Relaxed structures from a DFT study of an O vacancy near the interface of amorphous ZrO2 on amorphous SiO2

They can include metastable forms and reference structures, such as a clean host or a free molecule. Learned potentials proposed many of the starting structures, and made any amorphous part.

A periodic cell (O299Si70Zr80, charge -1, net moment 1 μB), relaxed in HSE06:
449
Lattice="11 11 0 -11 11 0 0 0 24.5741" pbc="T T T"
Zr 3.14 10.969 0.015
O 6.979 14.642 0.085
O -4.014 14.661 0.091
Zr -3 7.294 0.194
Zr -7.643 10.819 0.244
Si 7.93 13.321 0.201
Si -2.982 13.414 0.235
Zr -3.004 18.392 0.156
O 1.228 3.246 0.588
O 1.109 14.451 0.606
O 0.803 19.825 0.638
Zr 4.246 7.81 0.805
O 6.942 12.204 0.902
Zr -6.671 7.645 0.99
O -3.893 12.28 1.01
O -1.764 2.73 1.103
O 1.031 8.045 1.102
O -1.702 13.895 1.13
Zr -0.466 4.508 1.186
O 6.182 8.018 1.241
O 1.412 11.351 1.207
Zr -0.438 15.766 1.22
O -4.753 8.038 1.263
Zr -0.128 10.065 1.292
O -9.312 11.332 1.291
O -1.919 8.658 1.429
O -2.337 5.788 1.531
Zr -3.656 10.121 1.506
Zr 7.189 10.066 1.522
O -2.048 19.721 1.453
Zr -0.179 21.516 1.462
O -2.327 16.889 1.571
O -1.776 11.164 1.816
O -7.532 9.337 1.949
O -6.967 11.937 1.909
O 3.868 11.883 1.861
O 3.264 9.216 1.978
O 8.941 11.133 2.041
Zr -8.726 13.142 2.115
Zr 2.196 13.174 2.077
O 0.6 5.714 2.327
O 3.496 6.689 2.422
O 0.62 16.995 2.363
O 4.17 14.372 2.511
O 3.411 17.736 2.545
O -6.834 14.412 2.576
Zr 5.584 12.924 2.707
Zr -5.311 13.001 2.767
O 0.093 1.325 2.909
O 5.748 10.781 2.947
O -5.101 10.832 2.969
O 7.314 13.97 2.972
Zr 1.682 7.632 3.097
O 0.161 9.212 3.104
O 0.256 12.745 3.071
Zr -1.684 12.914 3.088
O -3.584 14.047 3.068
O 0.158 20.188 3.054
Zr -1.806 1.865 3.174
Zr -3.185 4.933 3.218
O -1.256 4.066 3.267
O -3.418 9.151 3.296
O -1.15 15.2 3.289
Zr -3.093 16.019 3.293
Zr 1.634 18.733 3.307
O 7.477 9.15 3.38
O 1.456 3.392 3.465
Zr -1.642 8.248 3.47
Zr 3.626 10.449 3.5
O 1.772 14.7 3.466
Zr -1.703 19.326 3.463
Zr -7.226 10.511 3.562
Zr 4.023 5.154 3.702
O -5.104 5.45 3.677
Zr 3.856 16.015 3.701
O -4.999 16.544 3.734
O -8.461 12.026 3.963
O 2.537 12.072 3.961
Zr 0.36 4.981 4.344
O -2.712 6.622 4.349
O -2.708 11.566 4.327
O -0.095 7.082 4.421
O 8.139 11.597 4.448
Zr 0.401 16.085 4.405
O -2.647 17.702 4.429
O 2.692 8.734 4.519
O -0.076 18.186 4.501
O 2.206 5.935 4.573
O -8.248 8.842 4.552
O -5.66 12.705 4.677
O 5.353 12.688 4.679
O 2.192 17.073 4.713
Zr -4.26 10.082 4.885
Zr 6.607 10.144 4.913
Zr 1.143 13.064 5.049
Zr 1.121 1.979 5.069
O -1.014 2.306 5.244
O 4.612 10.183 5.243
O -6.25 10.179 5.266
O -1.014 13.382 5.266
O 3.884 3.889 5.38
O -1.771 9.035 5.376
O 3.892 14.912 5.423
O -1.743 20.125 5.385
O -3.415 4.375 5.479
O -4.814 8.175 5.506
O 6.122 8.203 5.548
O -3.365 15.464 5.543
O 4.467 6.301 5.642
Zr -4.477 6.209 5.692
O -10.716 11.153 5.718
O 0.291 11.222 5.7
O 4.484 17.324 5.69
Zr -4.465 17.262 5.796
O 1.257 3.879 5.876
O 1.264 14.934 5.897
O -0.85 5.271 6.052
Zr 9.198 11.328 6.15
Zr -1.781 11.442 6.124
O -0.812 16.361 6.114
Zr -6.841 8.391 6.228
Zr 4.075 8.382 6.18
Zr -1.178 7.27 6.278
Zr -1.168 18.366 6.316
Zr -6.547 13.222 6.416
Zr 4.469 13.191 6.404
Zr -1.981 3.619 6.617
Zr 2.745 5.15 6.626
O -3.675 10.718 6.713
O -8.572 12.621 6.7
O 2.442 12.656 6.7
Zr -1.919 14.683 6.652
Zr 2.782 16.189 6.701
O 7.284 10.648 6.774
O -2.958 6.714 7.121
O 0.435 8.054 7.202
Zr 0.847 10.098 7.211
O -2.617 12.886 7.243
O -2.934 17.809 7.173
O 0.489 19.078 7.242
Zr -10.096 10.116 7.258
O 8.393 12.815 7.257
O -8.16 9.715 7.419
O 2.775 9.687 7.418
O 3.138 7.008 7.525
O 4.878 11.547 7.627
O -6.096 11.566 7.63
O 3.192 18.034 7.597
O -5.077 13.887 7.679
O 5.928 13.858 7.69
O 9.875 10.331 7.845
O -1.147 10.39 7.81
O 3.433 3.682 8.007
O -5.881 8.738 7.991
O 5.057 8.735 7.978
O 3.436 14.691 8.045
O 1.233 5.509 8.098
O 1.272 16.53 8.142
O 0.072 3.004 8.164
O -5.195 5.737 8.248
O 0.067 14.043 8.162
O -5.157 16.771 8.182
Zr -4.216 11.991 8.315
Zr 6.77 11.954 8.328
O -2.161 4.239 8.545
Zr 1.869 2.236 8.629
Zr 1.862 13.234 8.616
O -2.158 15.256 8.598
O -10 11.399 8.794
O 0.991 11.394 8.753
Zr 1.659 7.407 8.871
Zr 1.682 18.42 8.925
Zr -3.208 6.006 9.045
Zr 3.989 10.335 9.044
Zr -6.963 10.354 9.06
Zr -3.186 17.043 9.07
Zr -0.156 4.614 9.342
Zr -5.868 15 9.337
O -1.212 6.479 9.394
Zr -6.094 7.359 9.435
Zr 4.906 7.372 9.42
Zr 5.128 14.978 9.355
Zr -0.138 15.636 9.377
O -1.192 17.502 9.412
O 3.374 12.288 9.645
O 0.413 8.911 9.715
O -4.898 10.445 9.697
O 6.059 10.427 9.707
O -2.547 12.109 9.731
O -7.601 12.295 9.653
O -7.796 8.52 9.768
O 3.18 8.481 9.756
Zr -0.841 10.771 9.804
Zr 10.152 10.754 9.829
O 8.431 12.065 9.755
O 0.433 19.917 9.768
O -4.057 7.583 9.914
O 6.935 7.602 9.921
O 3.805 5.777 10.031
O -4.992 13.21 10.149
O 3.779 16.8 10.076
O 5.989 13.186 10.169
O -4.08 4.582 10.295
O -4.104 15.62 10.29
O 1.421 3.545 10.426
O 1.418 14.548 10.446
O 1.088 6.256 10.594
O 1.085 17.26 10.631
Zr -2.982 13.896 10.672
Zr 8 13.857 10.701
O -1.918 9.265 10.764
O 9.073 9.259 10.791
O -1.146 3.687 11.005
Zr -0.579 7.645 11.041
O -1.134 14.721 11.029
Zr -3.929 9.352 11.097
Zr 7.058 9.365 11.108
O -6.971 14.641 11.138
Zr -0.568 18.652 11.078
O -0.122 0.927 11.193
O -0.109 11.946 11.168
O 4.026 14.637 11.152
O -5.866 8.334 11.437
O 5.12 8.325 11.43
O -7.085 10.588 11.435
O 3.868 10.569 11.424
Zr 4.211 12.656 11.543
Zr 2.623 5.069 11.56
Zr -6.755 12.67 11.553
Zr 2.623 16.067 11.589
Zr 0.281 2.614 12.039
O -2.016 6.63 12.089
Zr 0.273 13.618 12.059
O -2.013 17.628 12.091
O -3.625 10.86 12.293
O 7.344 10.874 12.311
Si -6.784 9.309 12.367
Si 4.19 9.293 12.354
O -8.589 12.896 12.514
O 2.397 12.909 12.532
O -3.036 13.384 12.545
O 7.905 13.395 12.579
O 0.399 7.838 12.722
O 0.411 18.833 12.758
O -5.469 12.581 13.039
O 5.469 12.571 13.044
O -3.726 8.199 13.147
O 7.292 8.219 13.145
O 0.991 4.332 13.167
O 3.493 5.874 13.16
O -8.02 8.701 13.215
O 2.962 8.673 13.204
Si -3.911 12.168 13.18
Si 7.025 12.175 13.2
O 0.987 15.343 13.197
O 3.499 16.908 13.166
Si -2.581 7.071 13.507
Si -2.58 18.072 13.509
O 5.224 9.74 13.559
O -5.751 9.751 13.573
O 0.325 1.847 13.899
O 0.325 12.855 13.923
Si -9.133 12.431 13.998
Si 1.864 12.418 14.011
O 2.021 10.848 14.154
O -8.943 10.87 14.195
Si 0.088 7.606 14.277
Si -4.808 8.675 14.309
Si 6.178 8.667 14.287
Si 0.101 18.614 14.315
O -3.256 5.914 14.405
O -3.277 16.893 14.36
O -1.374 4.17 14.49
Si 4.343 6.035 14.515
O 5.373 7.303 14.52
O -1.507 7.841 14.451
Si 4.317 17.073 14.539
O -1.504 18.825 14.468
Si 0.227 4.57 14.613
O -5.639 7.332 14.599
Si 2.339 9.346 14.553
Si -8.626 9.362 14.579
O -1.362 15.189 14.559
Si 0.239 15.583 14.649
O -3.445 11.883 14.706
O 7.442 11.905 14.738
O 0.423 6.15 14.85
O -5.921 15.606 14.769
O 5.071 15.656 14.791
O 0.433 17.161 14.901
O 0.995 8.654 15.091
O 2.783 13.131 15.111
O -8.246 13.21 15.079
O 1.022 19.668 15.11
Si -2.582 4.806 15.382
Si -2.619 15.816 15.381
O -3.912 9.378 15.459
O 7.035 9.375 15.46
O -7.551 9.326 15.792
O 3.387 9.319 15.783
O 3.539 6.319 15.911
Si -3.293 10.843 15.912
Si 7.589 10.854 15.933
O -3.785 14.819 15.938
O 3.427 17.325 15.892
O -3.79 3.888 15.989
O 0.678 3.881 16.004
O 0.714 14.882 16.028
Si -5.404 14.899 16.139
Si 5.589 14.979 16.17
O -6.094 13.46 16.447
O -1.781 10.886 16.524
O 9.099 10.927 16.532
O 4.945 13.519 16.463
Si -7.651 13.027 16.565
Si 3.418 13.009 16.587
O -1.82 5.46 16.651
O -1.995 16.589 16.653
O 0.218 1.465 17.067
O -7.948 11.536 17.069
O 0.315 12.437 17.055
O -4.2 11.295 17.161
O 6.643 11.272 17.17
O 3.207 11.522 17.154
Si 0.839 2.965 17.318
Si 4.321 6.243 17.337
Si 3.342 9.933 17.275
Si -7.616 9.985 17.269
Si 0.909 13.945 17.322
O -5.927 15.802 17.392
O 5.011 15.897 17.396
Si 4.111 17.255 17.364
O 5.553 7.279 17.514
O 2.443 2.924 17.57
O -5.841 7.459 17.644
O 2.509 13.916 17.575
Si -0.948 11.64 17.706
Si 9.918 11.714 17.694
O 4.716 9.693 18.032
O -6.254 9.993 18.077
Si -2.163 5.781 18.19
O -3.595 6.454 18.218
O -8.628 9.116 18.176
O 2.278 9.118 18.185
Si -2.037 16.747 18.249
Si -4.755 10.399 18.362
Si 6.116 10.36 18.375
O 9.055 12.891 18.429
O 3.266 6.607 18.493
O -1.798 12.773 18.527
O 3.001 17.505 18.517
O -3.942 9.013 18.587
O 0.104 3.5 18.672
Si -4.622 7.549 18.703
O 7.073 9.09 18.67
O 0.199 14.455 18.69
O -0.714 17.516 18.749
O -3.268 17.598 18.748
O -1.079 6.779 18.812
Si 6.501 7.577 18.791
O -0.502 10.583 18.85
O 10.303 10.685 18.883
O -2.246 15.309 18.932
O -2.308 4.425 19.041
Si 2.573 7.889 19.219
Si 2.589 18.915 19.249
Si -1.369 3.153 19.282
Si -1.267 14.102 19.304
O -4.703 11.231 19.709
O 5.953 11.254 19.685
O 1.221 7.334 19.822
O 1.223 18.68 20.012
Si -0.311 18.267 20.117
O -5.057 7.216 20.23
Si -0.33 7.243 20.156
O 5.787 7.3 20.209
O -7.333 8.399 20.371
Si 9.836 10.234 20.371
Si -0.796 10.299 20.428
O -1.146 19.624 20.407
O 3.485 8.429 20.453
O -0.821 8.702 20.648
O 8.345 10.735 20.726
O -2.265 10.848 20.83
O -1.412 2.855 20.886
Si -3.737 11.492 20.947
Si 6.927 11.467 20.937
O -1.269 13.954 20.928
O -3.677 13.086 21.066
O 7.116 13.051 21.067
O -0.565 6.125 21.307
Si -6.233 7.622 21.271
Si 4.604 7.584 21.267
O 0.346 11.034 21.325
O -0.522 17.243 21.356
O 10.838 10.905 21.454
O 3.895 6.222 21.765
Si -2.714 2.824 21.86
Si -2.565 13.885 21.906
O 4.008 17.349 21.902
O -3.272 4.292 22.22
O -4.498 10.942 22.245
O 6.171 10.897 22.237
O -3.207 15.318 22.264
O -5.558 8.547 22.435
Si 1.424 11.558 22.45
O 5.272 8.409 22.51
O 1.026 13.16 22.737
O 0.999 1.895 22.808
Si -0.436 6.347 22.908
Si -10.589 11.37 22.886
O 5.13 15.237 22.909
O -5.85 15.274 22.926
Si -0.379 17.699 22.906
O 1 18.601 22.9
O 2.563 4.149 23.006
Si 3.821 5.211 23.041
O 2.524 15.354 23.023
O 0.992 7.11 23.131
Si 3.88 16.255 23.097
Si -4.802 9.739 23.236
Si 5.99 9.672 23.247
O -9.288 10.33 23.188
O 8.49 13.021 23.266
O -2.37 13.081 23.326
O -1.632 18.579 23.345
Si -4.369 4.593 23.382
O -1.636 7.283 23.394
Si -4.348 15.622 23.386
Si 1.982 2.818 23.73
O -4.272 6.119 23.812
Si 1.905 14.06 23.773
O -4.223 17.143 23.807
Si 1.579 19.759 23.828
O -0.477 5.036 23.861
O 0.227 9.595 23.924
O 2.819 8.861 23.991
O -3.454 9.325 24.04
O 7.395 9.353 23.998
O -0.31 16.476 23.966
Si 1.273 8.363 24.095
O -7.82 8.684 24.12
O 10.455 11.116 24.131
O -7.855 12.825 24.277
O 3.841 6.133 24.357
O 5.074 10.057 24.534
O -5.685 10.307 24.484
O 3.015 13.094 24.466
O 3.953 17.017 24.507
